Crystal & Space group & Case & Functional & Result \\
\hline
Sr2Ni3 & Immm & (100) surface, 6.3 Å film & PBEsol & D(E) averaged from about 0.2 eV below to about 0.2 eV above E$_F$ 1.202 states/eV per atom \\
Ti$_5$Mn$_4$Fe & P4/mmm & - & PET-OMat-S (machine-learned potential) & C$_{44}$ 44.85 GPa; VRH Poisson's ratio 0.333; polycrystalline P-wave velocity 6.078 km s⁻¹; isotropic aggregate V$_S$ 3.044 km s⁻¹; Θ$_D$ (elastic) 429.6 K \\